{"compound": "a-SiBCN containing 8 at.% H (Si28B24N54C8H10 cell)", "system": "reaction B-C + H2 → B-H + H-C of one molecule with one B-C bond, at one 1.64 Å bond picked for a low transition state, with the attacked B bonded to 1 N and 2 C, and the leaving C to 2 B and 2 Si at angles of 91°, 117° and 121° to the bond, in the product", "method": "r2SCAN+rVV10", "remark": "the glass is a bond-switching model", "B–C distance (attacked atom to leaving atom) [Å]": 2.87, "B–H distance (attacked atom to the molecule's attacking atom) [Å]": 1.20, "internuclear distance r between the attacking and transferred H atoms of the molecule [Å]": 2.09, "internuclear distance r from the migrating H to the leaving-group C [Å]": 1.10}